DFT results

Calculations on ScHf5N3 (C2/m) with r2SCAN meta-GGA yield a minimum Hf–N interatomic distance of 2.21 Å and a minimum Sc–N interatomic distance of 2.22 Å.
Calculations on C15H13Cl2NO2 (P-1) with r²SCAN+rVV10 yield an average QTAIM atomic volume of C of 9.7 Å3, an average QTAIM atomic volume of H of 6.1 Å3, an average QTAIM atomic volume of O of 16.1 Å3, an average QTAIM atomic volume of N of 12.7 Å3 and an average QTAIM atomic volume of Cl of 28.6 Å3.